Crystal, Case, Theory, Remark, Result
interstitial hydrogen in amorphous indium gallium zinc oxide (In:Ga:Zn = 3:1:2), "N = 168 atoms, sample 4", hybrid DFT (HSE06), a learned potential made the glass; not checked against measurements; the RPA puts such levels lower in energy, charge transition level ε(+1/-1) below the CBM using the lowest-energy site of each charge state (-1 state restricted to the hydride) -1.14 eV; energy separation EC − ET for the +1/-1 transition between the lowest-energy sites of the two charge states -0.74 eV
an O vacancy in amorphous In-Ga-Zn oxide (In:Ga:Zn = 2:1:1), 171-atom sample no. 5, HSE06 (relaxed in HSE06), a learned potential made the glass; not checked against measurements; the RPA puts such levels lower in energy; corrected for the glass's own relaxation, energy separation EC − ET for the +2/0 transition between the lowest-energy sites of the two charge states 0.08 eV
oxygen vacancy in 1:1:4 amorphous In-Ga-Zn oxide (In:Ga:Zn cation ratio), "N = 156 atoms, sample 2", hybrid DFT (HSE06), a learned potential made the glass; not checked against measurements; the RPA puts such levels lower in energy; corrected for the glass's own relaxation, energy separation EC − ET for the +2/0 transition between the lowest-energy sites of the two charge states -0.38 eV
O-site F dopant in amorphous InGaZnO (In/Ga/Zn = 1/3/2), "3-fold O site, pre-defect distances 1.86/1.89 Å to Ga and 2.19 Å to In", DD-PBE0, a learned potential made the glass; not checked against measurements; one site in one model; includes a lasting rearrangement of the glass, (+1/-1) level's depth below the conduction band minimum 0.24 eV
an interstitial O2 molecule in amorphous In-Ga-Zn oxide (In:Ga:Zn = 2:1:3), "at a site beside a void where it rests at charge 0 as a triplet O2 molecule, with O bonded to Zn at 2.15 Å, and O bonded to no metal", HISS, "a learned potential made the glass; not checked against measurements, and a related check on crystals missed; one site in one model", (0/-2) level's depth below the conduction band minimum 0.76 eV; (0/-1) level's depth below the conduction band minimum 1.23 eV; (-1/-2) level's depth below the conduction band minimum 0.30 eV
amorphous Ga2O3 with an O vacancy, "N = 180 atoms, sample 6", hybrid DFT (HSE06), a learned potential made the glass; not checked against measurements; the RPA puts such levels lower in energy; corrected for the glass's own relaxation, energy separation EC − ET for the +2/0 transition between the lowest-energy sites of the two charge states 0.21 eV
N on O's site in amorphous In2O3, "at an O site originally bonded to In at 2.17 Å, In at 2.18 Å, In at 2.29 Å, In at 2.37 Å", HISS, "a learned potential made the glass; not checked against measurements, and a related check on crystals missed; a single hole may be bound too weakly; one site in one model", (+1/0) level's depth below the conduction band minimum 0.43 eV; (0/-1) level's depth below the conduction band minimum 0.00 eV; (+1/0) level relative to the valence band maximum 2.45 eV; (0/-1) level relative to the valence band maximum 2.88 eV
an interstitial O2 molecule in amorphous In-Zn oxide (In:Zn = 5:1), "at a site beside a void where it rests at charge 0 as a triplet O2 molecule, with O bonded to In at 2.64 Å, and O bonded to In at 2.47 Å", DFT (r2SCAN), "a learned potential made the glass; not checked against measurements, and a related check on crystals missed; one site in one model", (0/-1) level's depth below the conduction band minimum 0.30 eV
substitutional fluorine impurity (F_O) in an amorphous oxide of Ga and Zn in the atomic ratio 1:5, "O site, original bond lengths 1.82 Å (Ga) and 1.94, 2.07, 2.11 Å (Zn)", hybrid DFT (HSE06), "a learned potential made the glass; not checked against measurements; one site in one model; the ion has left its site, so it's more like an interstitial near a neutral vacancy", (+1/-1) level's depth below the conduction band minimum -0.55 eV
substitutional nitrogen impurity (N_O) in an amorphous oxide of Ga and Zn in the atomic ratio 2:1, "in place of an O atom that had three Ga nearest neighbors at 1.86, 1.92 and 2.02 Å", HSE06 (relaxed in HSE06), "a learned potential made the glass; not checked against measurements, and a related check on crystals missed; the RPA puts such levels lower in energy; one site in one model; includes a lasting rearrangement of the glass", (+1/-1) level's depth below the conduction band minimum 1.53 eV
interstitial hydrogen in amorphous indium gallium zinc oxide (In:Ga:Zn = 2:2:1), "N = 168 atoms, sample 1", DFT (r2SCAN), a learned potential made the glass; not checked against measurements; the RPA puts such levels lower in energy; the trap may ionise in a larger cell, energy separation EC − ET for the +1/-1 transition between the lowest-energy sites of the two charge states -0.92 eV
substitutional nitrogen impurity (N_O) in an amorphous oxide of In and Ga in the atomic ratio 3:1, "O site, original bond lengths 1.91 Å (Ga) and 2.20, 2.21, 2.33 Å (In)", hybrid DFT (HSE06), "a learned potential made the glass; not checked against measurements, and a related check on crystals missed; the RPA puts such levels lower in energy; one site in one model", (+1/-1) level's depth below the conduction band minimum 0.63 eV
+2 charge state of a peroxide created by self-trapping of holes in a-In-Zn-O (In-to-Zn ratio of 1 to 5), "on atoms within a few Å of an O site at the top of the valence band, originally bonded to Zn at 1.90 Å, Zn at 1.98 Å, Zn at 1.98 Å, Zn at 2.18 Å, Zn at 2.29 Å", HISS, "a learned potential made the glass; not checked against measurements, and a related check on crystals missed; one site in one model", (+2/0) level's depth below the conduction band minimum 1.82 eV; (+2/0) level relative to the valence band maximum 1.00 eV
substitutional fluorine impurity (F_O) in an amorphous oxide of In and Ga in the atomic ratio 1:5, "in place of an O atom that had three Ga nearest neighbors at 1.85, 1.85 and 1.89 Å", HSE06 (relaxed in HSE06), "a learned potential made the glass; not checked against measurements; one site in one model; the ion has left its site, so it's more like an interstitial near a neutral vacancy", (+1/-1) level's depth below the conduction band minimum -0.30 eV
interstitial O in amorphous In-Ga-Zn oxide (In:Ga:Zn = 2:1:2), "at a site where it rests at charge 0 as a peroxide ion, with O bonded to Zn at 2.00 Å, In at 2.14 Å, and O bonded to Zn at 1.93 Å, In at 2.27 Å", DFT (r2SCAN), "a learned potential made the glass; not checked against measurements, and a related check on crystals missed; a single hole may be bound too weakly; one site in one model", (0/-1) level's depth below the conduction band minimum -0.04 eV; (-1/-2) level's depth below the conduction band minimum 0.49 eV; (0/-1) level relative to the valence band maximum 1.24 eV; (-1/-2) level relative to the valence band maximum 0.72 eV
a-Ga-Zn-O (Ga:Zn = 5:1) containing an O_i defect, "at a site where it rests at charge 0 as a peroxide ion, with O bonded to Ga at 1.90 Å, and O bonded to Ga at 1.92 Å, Ga at 2.01 Å", DFT (r2SCAN), "a learned potential made the glass; not checked against measurements, and a related check on crystals missed; the RPA puts such levels lower in energy; one site in one model", (0/-2) level's depth below the conduction band minimum 1.42 eV
F on O's site in amorphous In-Zn oxide (In:Zn = 1:3), "at an O site originally bonded to Zn at 1.99 Å, Zn at 2.02 Å, In at 2.13 Å, In at 2.30 Å", DFT (r2SCAN), a learned potential made the glass; not checked against measurements; one site in one model; in a larger cell the conduction band may take its electrons, (+1/-1) level's depth below the conduction band minimum -0.98 eV
one H trapped in an O vacancy in amorphous InGaZnO4, site-averaged (5 sites) with 2 Ga + 1 Zn in the surrounding shell, hybrid DFT (HSE06), "a learned potential made the glass; not checked against measurements; the RPA puts such levels lower in energy; leaves out sites that trap nothing; some of its traps are shallow in r2SCAN, and may ionise in a larger cell", "(+1/-1) level's depth below the conduction band minimum -0.76 eV; depth of the ε(+1/-1) transition level below the CBM, after any downhill hop at each charge -0.78 eV"
O vacancy holding one H in amorphous Ga-Zn oxide (Ga:Zn = 1:2), site-averaged (7 sites) with 1 Ga + 3 Zn in the surrounding shell, hybrid DFT (HSE06), "a learned potential made the glass; not checked against measurements; the RPA puts such levels lower in energy; some of its traps are shallow in r2SCAN, and may ionise in a larger cell", "(+1/-1) level's depth below the conduction band minimum -0.30 eV; depth of the ε(+1/-1) transition level below the CBM, after any downhill hop at each charge -0.34 eV"
substitutional nitrogen impurity (N_O) in an amorphous oxide of Ga and Zn in the atomic ratio 1:1, "3-fold O site, pre-defect distances 1.84/1.86 Å to Ga and 1.94 Å to Zn", HISS, "a learned potential made the glass; not checked against measurements, and a related check on crystals missed; one site in one model", (+1/-1) level's depth below the conduction band minimum 1.59 eV; (+1/-1) level relative to the valence band maximum 1.87 eV
interstitial O2 molecule in amorphous In-Ga-Zn oxide (In:Ga:Zn = 10:1:1), "site beside a cavity, triplet O2 when q = 0, no metal–O bond at either end", DFT (r2SCAN), "a learned potential made the glass; not checked against measurements, and a related check on crystals missed; one site in one model", (0/-1) level's depth below the conduction band minimum 0.18 eV
interstitial hydrogen in amorphous indium gallium zinc oxide (In:Ga:Zn = 4:1:1), site-averaged, HSE06 (relaxed in HSE06), "a learned potential made the glass; not checked against measurements; the RPA puts such levels lower in energy; some of its traps are shallow in r2SCAN, and may ionise in a larger cell", "(+1/-1) level's depth below the conduction band minimum -0.85 eV; depth of the ε(+1/-1) transition level below the CBM, after any downhill hop at each charge -0.86 eV"
substitutional chlorine impurity (Cl_O) in an amorphous oxide of In and Zn in the atomic ratio 2:1, site-averaged, DFT (r2SCAN), "a learned potential made the glass; not checked against measurements; some sites trap no further electrons; some of its traps are shallow in r2SCAN, and may ionise in a larger cell", (+1/-1) level's depth below the conduction band minimum -1.24 eV
interstitial hydrogen in amorphous indium gallium zinc oxide (In:Ga:Zn = 4:2:3), site-averaged, HISS, "a learned potential made the glass; not checked against measurements; some of its traps are shallow in r2SCAN, and may ionise in a larger cell", "(+1/-1) level's depth below the conduction band minimum -0.48 eV; depth of the ε(+1/-1) transition level below the CBM, after any downhill hop at each charge -0.49 eV"
O-site N dopant in amorphous InGaZnO (In/Ga/Zn = 2/3/1), site-averaged, HSE06 (relaxed in HSE06), "a learned potential made the glass; not checked against measurements, and a related check on crystals missed; the RPA puts such levels lower in energy", (+1/-1) level's depth below the conduction band minimum 1.06 eV
oxygen vacancy in 3:2:1 amorphous In-Ga-Zn oxide (In:Ga:Zn cation ratio), site-averaged, hybrid DFT (HSE06), "a learned potential made the glass; not checked against measurements; the RPA puts such levels lower in energy; some of its traps are shallow in r2SCAN, and may ionise in a larger cell", "(+2/0) level's depth below the conduction band minimum -0.27 eV; depth of the ε(+2/0) transition level below the CBM, after any downhill hop at each charge -0.46 eV; depth of the +2/0 charge-transition level below the conduction-band minimum, same site for both charge states -0.12 eV"
interstitial hydrogen in amorphous indium gallium zinc oxide (In:Ga:Zn = 1:3:6), "N = 154 atoms, sample 5", HISS, a learned potential made the glass; not checked against measurements, charge transition level ε(+1/-1) below the CBM using the lowest-energy site of each charge state (-1 state restricted to the hydride) -0.35 eV; energy separation EC − ET for the +1/-1 transition between the lowest-energy sites of the two charge states -0.35 eV
interstitial O2 molecule in amorphous In-Ga-Zn oxide (In:Ga:Zn = 3:1:1), "site by a void, relaxed structure for q = 0: triplet O2, r(O–In) = 2.61 Å at one end, no O–metal bond at the other", DFT (r2SCAN), "a learned potential made the glass; not checked against measurements, and a related check on crystals missed; one site in one model; in a larger cell the conduction band may take its electrons", (0/-1) level's depth below the conduction band minimum 0.16 eV; (-1/-2) level's depth below the conduction band minimum -0.19 eV
a-In-Ga-O (In:Ga = 1:2) containing an H_i defect, "N = 180 atoms, sample 6", HISS, a learned potential made the glass; not checked against measurements, charge transition level ε(+1/-1) below the CBM using the lowest-energy site of each charge state (-1 state restricted to the hydride) -0.23 eV; energy separation EC − ET for the +1/-1 transition between the lowest-energy sites of the two charge states -0.09 eV
F_N in free-standing monolayer h-BN, -, r²SCAN+rVV10 + spin-orbit coupling, the conduction band edge is a weakly bound state; such values missed their lab check, (+2/+1) level's depth below the conduction band minimum 5.81 eV; (+1/0) level's depth below the conduction band minimum 5.57 eV; (0/-1) level's depth below the conduction band minimum 0.37 eV
a-In-Ga-O (In:Ga = 1:1) containing an H_i defect, "N = 180 atoms, sample 2", hybrid DFT (HSE06), a learned potential made the glass; not checked against measurements; the RPA puts such levels lower in energy, charge transition level ε(+1/-1) below the CBM using the lowest-energy site of each charge state (-1 state restricted to the hydride) -1.06 eV; energy separation EC − ET for the +1/-1 transition between the lowest-energy sites of the two charge states -0.87 eV